Compound & Symmetry & System & Theory & Remark & Result \\
\hline
non-crystalline In–Ga–Zn oxide with [In]:[Ga]:[Zn] = 4:2:3 & - & Zn atom (bonded to 4 O; 3.91 Å from the defect) at interstitial H (charge -1; as a hydroxyl; nearest metals Ga at 2.4 Å, Zn at 2.6 Å, Zn at 2.8 Å, In at 2.9 Å and Ga at 3.0 Å) & LAK on r2SCAN geometries & such values missed their lab check; a learned potential made the glass; metals trap two of the electrons, and in HSE06 such forms are almost never as stable as charge +1 & zinc-67 quadrupolar coupling C_Q -13.8 MHz \\
the reaction CH3C(O)CC(CH2)O* + O* → CH3C(O)CC(CH)O* + OH* on Ir(211) & - & - & rev-vdW-DF2 & not checked against measurements & ΔE_rxn (species adsorbed separately) -0.02 eV \\
graphite(0001) surface & - & one impact of a neutral 14 eV Ar atom, target at 0 K, bombarded at 60° to the normal, line of incidence 1.62 and 0.99 Å from two C atoms in the top surface plane, when the incident particle experiences the largest force & DFT-r2SCAN & not checked against measurements; one trajectory, not a mean & potential energy V (zero for the slab at rest with the projectile far away) 2.48 eV \\
the gas-phase ligand exchange TaBr5 + SiCl4 → TaBr4Cl + SiBrCl3 & - & - & r2SCAN-D4//ωB97X-D3(BJ) & not checked against measurements & enthalpy of reaction at 298 K 3.4 kJ/mol \\
bare (010) surface of β-Ga2O3 & - & reaction GaCl3* + pyridine(g) → GaCl3(py)* (py = pyridine) at a top Ga atom (originally bonded to 3 O), 1.37 nm² supercell & HSE06-D3(BJ)//r2SCAN+rVV10 & not checked against measurements; a state may be metastable; the surface is metastable, as it has a lower form & ligand uptake energy (negative = exothermic) -0.86 eV \\
gas-phase dissociation Zr(vinyl)4 → Zr(vinyl)3 + C2H3 & - & - & B2GP-PLYP-D3(BJ)//ωB97X-D3(BJ) & not checked against measurements & energy required to break the bond at T = 0 K 3.33 eV \\
alpha-Al2O3 & R-3c & vanadium (V, which isn't a vacancy) on Al's site & DD-RSH-CAM & - & V–O nearest-neighbour bond length for charge -1 2.02 Å; displacement of V from the lattice site in charge state -1 0.01 Å \\
the gas-phase dissociative electron attachment e⁻ + SiCl3(OAc) → SiCl3 + OAc⁻ & - & - & B2GP-PLYP-D3(BJ)//ωB97X-D3(BJ) & not checked against measurements & thermochemical threshold at 0 K 1.78 eV \\